hybrid DFT (HSE06) gives Ga on Zn's site next to a vacancy of Zn in wurtzite ZnO (P63mc) (charge +1, spin 1, about Cs symmetry, nucleus: Ga with 4 O at 1.81 to 1.90 Å, part of the defect, 4.77 Å from the atom with the most spin) an e²qQ/h for ⁶⁹Ga of -20.3 MHz, an asymmetry of the EFG tensor of 0.52 and a site spin magnetisation (Voronoi-cell integration) of 0.000 electrons.

PBEsol on HSE06 geometries predicts that the (Fᵢ–Sn_Ga) defect complex in monoclinic InGaZnO₄ (P2/m, #10) (Ga and Zn ordered in rows, charge +1, spin 1/2, about Cs symmetry, nucleus: Ga with 4 O at 1.81 to 1.86 Å, 1.81 Å from the atom with the most spin) has an e²qQ/h for ⁶⁹Ga of 17.7 MHz and a site spin magnetisation (Voronoi-cell integration) of -0.004 electrons.

DD-PBE0 on HSE06 geometries predicts that N_O in β-Ga₂O₃ (charge 0, spin 1/2, on the O site with 3 Ga at a mean 1.87 Å, about Cs symmetry, nucleus: Ga with 4 O at 1.83 to 1.86 Å, 3.39 Å from the atom with the most spin, mean of 2 alike) (remark: the sign means little, as η is near 1) has an e²qQ/h for ⁶⁹Ga of 14.5 MHz.

PBEsol on HSE06 geometries predicts that Sb_Ga in wurtzite GaN (charge +1, spin 1/2, about C3v symmetry, nucleus: Ga with 4 N at 1.95 Å, 3.05 Å from the atom with the most spin) has an e²qQ/h for ⁶⁹Ga of 1.32 MHz and a site spin magnetisation (Voronoi-cell integration) of 0.002 electrons.